compound	symmetry	method	energy of mixing from MgMoO4 and CaMoO4 in the P2/c structure [meV/atom]
CaMg₃Mo₄O₁₆	No. 5	r²SCAN	28.45